First-principles data

[one-shot HSE06 on r2SCAN+rVV10 orbitals and geometries] free-standing (101) slab of tetragonal (P42/nmc) HfO₂ with 6 cation layers, 3.6 × 3.6 × 5.2 Å cell setting, bare surfaces, 2 Hf replaced by Sc in the 2nd cation layer and 1 O removed from the slab per 45 Å² cell (remark: the same calculation in r2SCAN+rVV10 missed its lab check; the doped film is only metastable; includes the doped film's leaving its phase with the dopants in the middle): segregation energy from the film's middle (negative if favorable) = 0.158 eV per Sc